First-principles data

cubic YSe(100)/cubic InSb(100) interface
functional: r2SCAN+rVV10
remark: this method failed a lab check: work of separation
W_sep: 0.919 J m-2

cubic TbHg(110)/trigonal PtSe2(0001) interface
functional: r2SCAN+rVV10
W_sep: 1.51 J m-2
shortest nearest-neighbour distance across the interface: 2.73 angstrom
ΔΦ (TbHg relative to PtSe2): -1.28 eV

P42/mnm MnF2(101) on P63/mmc MoSe2(0001)
functional: r2SCAN+rVV10
W_sep: 0.356 J m-2
shortest nearest-neighbour distance across the interface: 2.95 angstrom
dipole-induced potential shift at the interface: 0.412 eV

orthorhombic IrSi(101)/orthorhombic Nb5B6(010) interface
functional: r2SCAN+rVV10
W_sep: 4.32 J m-2
shortest nearest-neighbour distance across the interface: 2.60 angstrom
ΔΦ (IrSi relative to Nb5B6): 1.15 eV

monoclinic TaSb2(10-1)/cubic ZrRh3(111) interface
functional: r2SCAN+rVV10
W_sep: 2.61 J m-2
shortest nearest-neighbour distance across the interface: 2.50 angstrom
ΔΦ (TaSb2 relative to ZrRh3): 0.361 eV

Im-3m Na(110) on Fd-3m LiGa(110)
functional: r2SCAN+rVV10
W_sep: 0.943 J m-2
shortest nearest-neighbour distance across the interface: 2.85 angstrom
ΔΦ (Na relative to LiGa): -1.20 eV

tetragonal CoSn2(110)/cubic Al(100) interface
functional: r2SCAN+rVV10
W_sep: 1.85 J m-2
shortest nearest-neighbour distance across the interface: 2.37 angstrom
ΔΦ (CoSn2 relative to Al): 0.169 eV

orthorhombic BiTaO4(110)/trigonal SiO2(01-11) interface, fit 2
functional: r2SCAN+rVV10
W_sep: 1.91 J m-2
shortest nearest-neighbour distance across the interface: 1.61 angstrom
dipole-induced potential shift at the interface: -0.643 eV

monoclinic SrSiO3(11-1)/tetragonal Cu2ZnGeS4(110) interface
functional: r2SCAN+rVV10
W_sep: 0.941 J m-2
shortest nearest-neighbour distance across the interface: 1.98 angstrom
dipole-induced potential shift at the interface: -1.24 eV

cubic PdSb2(100)/tetragonal CoF2(110) interface
functional: r2SCAN+rVV10
remark: this method failed a lab check: work of separation
W_sep: 0.677 J m-2

Fm-3m ThN(111) on Im-3m W(100), fit 4
functional: r2SCAN+rVV10
W_sep: 4.20 J m-2
shortest nearest-neighbour distance across the interface: 1.92 angstrom
ΔΦ (ThN relative to W): 0.296 eV

TiN(001) in contact with HfO2(111) (baddeleyite structure)
functional: r2SCAN+rVV10
remark: this method failed a lab check: a work of adhesion's change between two substrates
W_sep: 0.820 J m-2
W_ad (capped at 2γ_metal): 0.816 J m-2
Young–Dupré contact angle: 123 deg